Computed values

According to r2SCAN meta-GGA, monoclinic MgNb₃₅N₁₈ (magnesium niobium nitride) (space group Cm, #8) has a bulk modulus of 263 GPa.
According to r2SCAN meta-GGA, Mg6Cr2RhV9O24 (space group C2/m) has a bulk modulus of 182 GPa.
According to r²SCAN+rVV10, tetragonal K₂Au₂TiTe₄ (potassium gold titanium telluride) (space group P4₂/mcm, #132) has a bulk modulus of 28 GPa.
At the r²SCAN+rVV10 level, orthorhombic H₂SiCO (space group I2₁2₁2₁, #24) shows a bulk modulus of 46 GPa.
According to GGA-PBEsol, BaZn2(AsO4)2 (space group R-3) has a bulk modulus of 64 GPa.
At the r2SCAN meta-GGA level, Mn2Pt2Cu3 (space group C2/m) shows a bulk modulus of 163 GPa.
At the r2SCAN meta-GGA level, Ga2O3 (space group Pbcn) shows a bulk modulus of 235 GPa. In experiments on Ga2O3 (β, C2/m), the bulk modulus is 185 GPa (single crystal).
At the r2SCAN meta-GGA level, KHf2BTe2 (space group P-3m1) shows a bulk modulus of 66 GPa.
At the r2SCAN meta-GGA level, trigonal NaMg₃Pt₂Ga₂ intermetallic (space group P3m1, #156) shows a bulk modulus of 65 GPa.
At the r2SCAN meta-GGA level, cubic GeP₃Sc₄ (space group Pm3̄m, #221) shows a bulk modulus of 96 GPa.
At the r2SCAN meta-GGA level, cubic cupric ferrite shows a bulk modulus of 166 GPa.
According to r2SCAN meta-GGA, orthorhombic CaPd₉Hg₂ intermetallic (space group Fmmm, #69) has a bulk modulus of 138 GPa.
At the r²SCAN+rVV10 level, Cs2AgVTe4 (space group Fddd) shows a bulk modulus of 16 GPa.
At the r2SCAN meta-GGA level, orthorhombic AgCr₂F₇ (silver chromium fluoride) (space group Imma, #74) shows a bulk modulus of 48 GPa.
According to r2SCAN meta-GGA, SrLa6ThZr6N14 (space group R-3) has a bulk modulus of 172 GPa.
According to r2SCAN meta-GGA, ScCo2As (space group Fm-3m) has a bulk modulus of 159 GPa.
At the r2SCAN meta-GGA level, orthorhombic Pd₅AuSn₂ intermetallic (space group Immm, #71) shows a bulk modulus of 155 GPa.
According to r2SCAN meta-GGA, trigonal ordered Rb₀.₂₅K₀.₇₅Cu₃Se₂ (space group P3̄m1, #164) has a bulk modulus of 20 GPa.
According to r2SCAN meta-GGA, orthorhombic Cu₂O₃Si (space group Cmc2₁, #36) has a bulk modulus of 39 GPa.
At the r²SCAN+rVV10 level, LiCa2IBr2ClF (space group P1) shows a bulk modulus of 15 GPa.
According to r²SCAN+rVV10, orthorhombic AcBrS (space group Pbca, #61) has a bulk modulus of 40 GPa.
At the DFT-LDA level, LaPt2Au3 (space group Imm2) shows a bulk modulus of 175 GPa.
At the r²SCAN+rVV10 level, Sc2Te3 (space group P2/m) shows a bulk modulus of 38 GPa.
At the r2SCAN meta-GGA level, tetragonal V₂RuPd intermetallic (space group P4/nmm, #129) shows a bulk modulus of 204 GPa.
At the r2SCAN meta-GGA level, orthorhombic BiGaHfO₈Sn (space group Imm2, #44) shows a bulk modulus of 193 GPa.
At the r2SCAN meta-GGA level, Os4GeSi3 (space group R3) shows a bulk modulus of 216 GPa.
According to GGA-PBEsol, cubic ILiMg₂₆Se₂₆ (space group F4̄3m, #216) has a bulk modulus of 45 GPa.
At the r2SCAN meta-GGA level, NaSc(CO3)2 (space group R-3) shows a bulk modulus of 61 GPa.
At the r2SCAN meta-GGA level, FeNiSb (space group F-43m) shows a bulk modulus of 127 GPa.
At the r²SCAN+rVV10 level, monoclinic lanthanum disulphide shows a bulk modulus of 77 GPa.
According to r2SCAN meta-GGA, cubic Zr₄Pd₃CuPb₄ intermetallic (space group P4̄3m, #215) has a bulk modulus of 115 GPa.
At the r²SCAN+rVV10 level, KPbCl3 (space group Pnma) shows a bulk modulus of 22 GPa.